Computed values

Pca2_1 ZrO₂ (111) slab in vacuum (6 cation layers), polar axis c, with 1 × (OH⁻ added on the positive face and H⁺ added on the negative face), doped with 1 La for Zr and 1 interstitial H per 46 Å² cell, dopants in the outermost cation layer at the polarization's negative face | r2SCAN on r2SCAN+rVV10 geometries (remark: not checked against measurements) | energy to dissolve hexagonal La₂O₃ along with H₂O in the host and precipitate monoclinic ZrO₂ -1.687 eV per La
Pca2_1 Hf₀.₅Zr₀.₅O₂ (010) slab in vacuum (6 cation layers), polar axis c, Hf and Zr in alternate planes, 2×1 cell, bare, doped with 1 La for Hf and 1 interstitial H per 53 Å² cell, dopants in the second cation layer | one-shot HSE06 on r2SCAN+rVV10 orbitals and geometries (remark: not checked against measurements) | energy to dissolve hexagonal La₂O₃ along with H₂O in the host and precipitate monoclinic HfO₂ -0.873 eV per La